Compound	Case	Functional	Remark	Result
clean copper (111) surface	reaction HfCl4 → HfCl4* (between the inhibitors) at a full inhibitor layer of p-toluidine (bound by toluidine → C7H8N* + ½ H2; 4.0 per nm²), less one molecule per cell,, 1.48 nm² cell, gas at 10 Pa	transition-state theory on r2SCAN+rVV10	not checked against measurements; from a constrained structure, not a true saddle; the inhibitors move aside, over an unknown barrier; the top may be a constrained point on the way into the layer; with estimated vibrations	log10 of the net rate per site in s⁻¹, ignoring competing reactions (150 °C) 0.5; log10 of the net rate per site in s⁻¹, ignoring competing reactions (250 °C) 0.5; log10 of the net rate per site in s⁻¹, ignoring competing reactions (350 °C) 0.5
clean tungsten (110) surface	reaction [C4H10O3Si]H* + HfCp(NMe2)3 → [C4H10O3Si]Hf(C5H5)(NMe2)2* + HNMe2 (HfCp(NMe2)3 = (cyclopentadienyl)tris(dimethylamido)hafnium) at a full inhibitor layer of butyltrihydroxysilane (bound by Si(nBu)(OH)3 → SiC4H11O3* + ½ H2; 5.4 per nm²), less one molecule per cell,, 1.48 nm² cell, gas at 10 Pa	transition-state theory on optB88-vdW//r2SCAN+rVV10	not checked against measurements; a product has no bond to the surface, and might desorb; an unconfirmed saddle; the reference layer relaxed to a lower form; the separated products may be too high; with estimated vibrations	log10 of the net rate per site in s⁻¹, ignoring competing reactions (150 °C) -12.2; log10 of the net rate per site in s⁻¹, ignoring competing reactions (250 °C) -11.2; log10 of the net rate per site in s⁻¹, ignoring competing reactions (350 °C) -10.5
clean molybdenum (110) surface	reaction [C8H17S]* + MoO2Cl2 → Cl* + [C8H17S]MoO2Cl at a full inhibitor layer of 1-octanethiol (bound by OctSH → C8H17S* + ½ H2; 5.9 per nm²), less one molecule per cell,, 1.54 nm² cell	optB88-vdW//r2SCAN+rVV10	not checked against measurements; the reference layer relaxed to a lower form	reaction energy (from the separated reactants to the separated products) 2.19 eV
wurtzite-type CoO(0001) surface with a bridging OH coverage of 5.7 nm⁻² (model of the native oxide of Co)	reaction C3H9OSi* + H2O → C3H10OSi + OH* at a full inhibitor layer of (dimethylamino)trimethylsilane (bound by SiMe3(NMe2) + H* → SiC3H9* + C2H7N; 2.8 per nm²), 1.40 nm² cell	rev-vdW-DF2//r2SCAN+rVV10	r2SCAN+rVV10 missed its lab check on layers' densities and losses; a higher saddle may lie on the way; includes a rearrangement of the surface; the saddle may be that of another motion; the top comes before the co-reactant splits; this method nearly closes the oxide's gap	activation barrier (from the adsorbed state) 0.75 eV
amorphous HfO$_2$ film surface with an areal OH density of 6.7/nm²	reaction [C2H2N3]* + HfCl4 → Cl* + [C2H2N3]HfCl3* at a full inhibitor layer of 1,2,4-triazole (bound by triazole + OH* → C2H2N3* + H2O; 4.2 per nm²), 1.19 nm² cell	ωB97M-V//r2SCAN+rVV10	not checked against measurements; one patch of a glass that a learned potential made	reaction energy (from the separated reactants to the adsorbed products) -1.56 eV
bare TiN(100)	reaction Ru(cymene)(chd) → Ru(cymene)* + chd* (Ru(cymene)(chd) = (1,3-cyclohexadiene)(p-cymene)ruthenium) at a full inhibitor layer of aniline (bound by aniline → C6H6N* + ½ H2; 4.5 per nm²), 1.78 nm² cell, gas at 10 Pa	transition-state theory on rev-vdW-DF2//r2SCAN+rVV10	not checked against measurements; a surface atom is drawn up, over an unknown barrier; from a constrained structure, not a true saddle; with estimated vibrations	log10 of the rate constant of the reaction from the adsorbed state in s⁻¹ (250 °C) -46.9
amorphous MoO3 with 4.1 OH per nm² (a model of molybdenum's native oxide), carrying the product of Mo(MeCp)(CO)2(NO) → Mo(MeCp)(CO)(NO)* + CO	reaction Mo(MeCp)(CO)(NO)* + H2 → MoH(CO)(NO)* + MeCpH, 1.46 nm² cell	rev-vdW-DF2//r2SCAN+rVV10	not checked against measurements; a higher saddle may lie on the way; a lower path may exist; a spin crossing wasn't calculated; one patch of a glass that a learned potential made; the precursor's own reaction is doubtful	activation barrier (from the adsorbed state) 1.71 eV; transition-state energy (relative to the separated reactants) 1.63 eV
clean (110)-oriented NiAl surface	MoF6 adsorbed, 0.92 nm² cell	r2SCAN+rVV10	not checked against measurements; the adsorbed molecule has a nearly broken bond	molecular adsorption energy (negative if bound) -3.23 eV
clean platinum (111) surface	tetrakis(dimethylamido)hafnium adsorbed on a full inhibitor layer of butylphosphonic acid (bound by BuPO3H2 → PC4H10O3* + ½ H2; 4.8 per nm²), less one molecule per cell,, 1.67 nm² cell, gas at 10 Pa	transition-state theory on optB88-vdW//r2SCAN+rVV10	not checked against measurements; the reference layer relaxed to a lower form; with estimated vibrations	log10 of the equilibrium fractional coverage by the intact molecule, ignoring reactions (250 °C) -4.0
clean ruthenium (0001) surface	reaction Ru(tmm)(CO)3 → Ru(tmm)(CO)2* + CO* (Ru(tmm)(CO)3 = tricarbonyl(trimethylenemethane)ruthenium) at a full inhibitor layer of (3-aminopropyl)triethoxysilane (bound by APTES → SiC9H22NO3* + ½ H2; 1.3 per nm²), 1.57 nm² cell	optB88-vdW//r2SCAN+rVV10	not checked against measurements; the inhibitors move aside, over an unknown barrier	reaction energy (from the separated reactants to the adsorbed products) -2.84 eV
OH/H-terminated Si$_{0.5}$Ge$_{0.5}$(100) (Si-OH and Ge-H on every dimer, alternating from side to side along the row)	reaction O-H* + HfCl4 → O-HfCl3* + HCl at a full inhibitor layer of (dimethylamino)trimethylsilane (bound by SiMe3(NMe2) + H* → SiC3H9* + C2H7N; 3.3 per nm²), less one molecule per cell,, 1.22 nm² cell, gas at 10 Pa	transition-state theory on HSE06-D3(BJ)//r2SCAN+rVV10	not checked against measurements; one random arrangement of the alloy; with estimated vibrations	log10 of the net rate per site in s⁻¹, ignoring competing reactions (150 °C) 2.8; log10 of the net rate per site in s⁻¹, ignoring competing reactions (250 °C) 3.1; log10 of the net rate per site in s⁻¹, ignoring competing reactions (350 °C) 2.5
clean C54-TiSi$_2$(001) surface	reaction MoO2Cl2 → MoO2Cl* + Cl* at a full inhibitor layer of butylphosphonic acid (bound by BuPO3H2 → PC4H10O3* + H*; 3.8 per nm²), less one molecule per cell,, 1.57 nm² cell, gas at 10 Pa	transition-state theory on optB88-vdW//r2SCAN+rVV10	not checked against measurements; from a constrained structure, not a true saddle; no saddle was found; the slab has a lower form; with estimated vibrations	log10 of the net rate per site in s⁻¹, ignoring competing reactions (250 °C) 4.2; log10 of the net rate per site in s⁻¹, ignoring competing reactions (400 °C) 4.2; log10 of the net rate per site in s⁻¹, ignoring competing reactions (550 °C) 4.1
amorphous WO3 with 4.1 OH per nm² (a model of tungsten's native oxide)	reaction O-H* + Hf(NMe2)4 → O-Hf(NMe2)3* + HNMe2 (Hf(NMe2)4 = tetrakis(dimethylamido)hafnium) at a full inhibitor layer of butylphosphonic acid (bound by BuPO3H2 + OH* → PC4H10O3* + H2O; 1.4 per nm²), 1.46 nm² cell	r2SCAN+rVV10	not checked against measurements; may be too low, as electrons probably enter the slab's coarsely sampled conduction band; one patch of a glass that a learned potential made	reaction energy (from the separated reactants to the adsorbed products) -2.33 eV; reaction energy (from the separated reactants to the separated products) -1.74 eV
bare noncrystalline Al$_2$O$_3$	reaction [C6H6N]* + HfCl4 → Cl* + [C6H6N]HfCl3 at a full inhibitor layer of aniline (bound by aniline → C6H6N* + H*; 2.7 per nm²), less one molecule per cell,, 1.11 nm² cell	ωB97M-V//r2SCAN+rVV10	not checked against measurements; from a constrained structure, not a true saddle; one patch of a glass that a learned potential made; the products lie above the transition state	transition-state energy (relative to the separated reactants) -0.40 eV
NH$_2$/NH-terminated amorphous Si$_3$N$_4$ (4.3 NH$_2$/nm², 4.3 NH/nm²)	bis(ethylcyclopentadienyl)ruthenium adsorbed on a full inhibitor layer of 1,2-ethanedithiol (bound by ethanedithiol + NH2* → C2H5S2* + NH3; 3.4 per nm²), less one molecule per cell,, 1.16 nm² cell	transition-state theory on r2SCAN+rVV10	not checked against measurements; one patch of a glass that a learned potential made; the reference layer relaxed to a lower form; the slab has a lower form; with estimated vibrations	Arrhenius activation energy of molecular desorption (250 °C) 0.72 eV; log10 of the prefactor of molecular desorption in s⁻¹ (250 °C) 18.2; log10 of the rate constant of molecular desorption in s⁻¹ (150 °C) 9.7; log10 of the rate constant of molecular desorption in s⁻¹ (250 °C) 11.3; log10 of the rate constant of molecular desorption in s⁻¹ (350 °C) 12.4
(0001) facet of wurtzite-type ZnO bearing 5.6 bridging hydroxyl (OH) groups per square nanometer	reaction MoCl5 → MoCl3* + Cl* + Cl* (in which further bonds part too), 1.08 nm² cell	rev-vdW-DF2//r2SCAN+rVV10	not checked against measurements; other bonds change too; the polar slab has an unscreened field	reaction energy (from the separated reactants to the adsorbed products, with the surface annealed) -5.32 eV
rutile SnO$_2$(110) with 4.7 nm⁻² terminal OH and 4.7 nm⁻² bridging OH	reaction O-H* + MoCl5 → O-MoCl4* + HCl, 1.29 nm² cell	optB88-vdW//r2SCAN+rVV10	not checked against measurements; other bonds change too; sensitive to the slab's thickness	reaction energy (from the separated reactants to the adsorbed products) -1.30 eV; reaction energy (from the separated reactants to the separated products) -0.95 eV; desorption energy of the gaseous product 0.35 eV
amorphous SiO$_2$ film surface with an areal OH density of 4.1/nm²	reaction [C6H5O]* + Ru(tmm)(CO)3 → [C6H5O]Ru(tmm)(CO)2* + CO (Ru(tmm)(CO)3 = tricarbonyl(trimethylenemethane)ruthenium) at a full inhibitor layer of phenol (bound by phenol + OH* → C6H5O* + H2O; 4.1 per nm²), less one molecule per cell,, 1.45 nm² cell, gas at 10 Pa	transition-state theory on optB88-vdW//r2SCAN+rVV10	not checked against measurements; from a constrained structure, not a true saddle; one patch of a glass that a learned potential made; the slab has a lower form; with estimated vibrations	log10 of the net rate per site in s⁻¹, ignoring competing reactions (150 °C) -21.5; log10 of the net rate per site in s⁻¹, ignoring competing reactions (250 °C) -17.7; log10 of the net rate per site in s⁻¹, ignoring competing reactions (350 °C) -15.1
distorted cubic TaN(100), bare	reaction Ru(EtCp)(dmpd) → Ru(EtCp)* + dmpd* (Ru(EtCp)(dmpd) = (2,4-dimethylpentadienyl)(ethylcyclopentadienyl)ruthenium), 1.54 nm² cell	r2SCAN+rVV10	this method missed its lab check on barriers; a higher saddle may lie on the way; a structure isn't fully relaxed; an unconfirmed saddle; the ideal slab's distortion is peculiar to this cell	transition-state energy (relative to the separated reactants) -1.54 eV
hydroxylated hexagonal La2O3(0001), with 10.0 OH per nm²	reaction [C6H6N]* + Ru(EtCp)2 → EtCp* + [C6H6N]Ru(EtCp) (Ru(EtCp)2 = bis(ethylcyclopentadienyl)ruthenium) at a full inhibitor layer of aniline (bound by aniline + OH* → C6H6N* + H2O; 3.3 per nm²), less one molecule per cell,, 1.20 nm² cell	ωB97M-V//r2SCAN+rVV10	not checked against measurements; the slab has a lower form; the surface has many forms, and lower ones may exist	reaction energy (from the separated reactants to the separated products) 3.14 eV
H/Si(110) (1 H on each first-layer Si)	reaction Si-H* + Hf(MeCp)2Me(OMe) → Si-Me* + HfH(MeCp)2(OMe) (Hf(MeCp)2Me(OMe) = methoxo(methyl)bis(methylcyclopentadienyl)hafnium), 1.25 nm² cell	HSE06-D3(BJ)//r2SCAN+rVV10	not checked against measurements	reaction energy (from the separated reactants to the adsorbed products) -1.12 eV; reaction energy (from the separated reactants to the separated products) -0.27 eV; desorption energy of the gaseous product 0.85 eV
OH-passivated 4H-SiC(0001) (one Si–OH bond per topmost Si)	1.80 nm² cell	HSE06-D3(BJ)//r2SCAN+rVV10	on the hexagonally stacked one of this polytype's two terraces	highest occupied level of the slab (relative to vacuum) -6.27 eV; lowest unoccupied level of the slab (relative to vacuum) -2.90 eV
disordered RuO2 layer on Ru(0001), with 3.8 OH per nm² (a model of ruthenium's native oxide)	reaction [C4H9S]* + MoCl5 → Cl* + [C4H9S]MoCl4 at a full inhibitor layer of butanethiol (bound by BuSH + OH* → C4H9S* + H2O; 3.8 per nm²), less one molecule per cell,, 1.57 nm² cell, gas at 10 Pa	transition-state theory on optB88-vdW//r2SCAN+rVV10	not checked against measurements; from a constrained structure, not a true saddle; its electronic state is in doubt; one patch of a glass that a learned potential made; the adsorbed precursor is ionized, so this holds only at about one per cell; the reference layer relaxed to a lower form; with estimated vibrations	Arrhenius activation energy of the reaction from the adsorbed state (400 °C) 0.16 eV; log10 of the rate constant of the reaction from the adsorbed state in s⁻¹ (400 °C) 9.8